DFT results

r²SCAN+rVV10 run on TaMoN(001) [P4/nmm]/GaP(110) [F-43m] finished: d_min (film–substrate) = 2.65 angstrom, interfacial dipole energy = -2.37 eV
r²SCAN+rVV10 with HSE06 band edges run on BaSnF6(01-12) [R-3] on CaO(100) [Fm-3m], lattice match 2 finished: hole barrier from the film into the substrate = -4.89 eV, electron barrier from the substrate into the film = -2.45 eV
r²SCAN+rVV10 run on ZnS(110) [F-43m]/Al4CO4(110) [Cmc2_1] finished: separation work = 0.751 J/m², d_min (film–substrate) = 1.94 angstrom, interfacial dipole energy = -0.151 eV
DFT-r2SCAN run on Cu2BaO2 [I4_1/amd, no. 141], (103) slab finished: γ_surf = 0.73 J/m²